According to DD-PBE0 on HSE06 geometries, Ti on Hf's site next to Zr on Hf's site in HfO2 in Pca21 (charge +1, spin 1/2, about C1 symmetry, nucleus: Hf with 7 O at 2.02 to 2.22 Å, 3.16 Å from the atom with the most spin) (remark: hardly checked against measurements for such a metal; a lower, rearranged state exists; the electron may be partly the host's own; the isotropic part lacks core polarization) has a Hf-177 isotropic HFCC of -4.24 MHz and a dipolar ¹⁷⁷Hf hyperfine coupling constant T (A∥ = a_iso + 2T) of 0.19 MHz.
According to PBEsol on HSE06 geometries, a Co-on-Ti substitution (CoTi) in anatase titanium(IV) oxide (charge state -1, S = 2, approximately Cs symmetry) has a combined contribution of all cobalt atoms to the net spin magnetisation of 2.90 electrons, a combined contribution of all oxygen atoms to the net spin magnetisation of 0.94 electrons and a combined contribution of all titanium atoms to the net spin magnetisation of 0.16 electrons.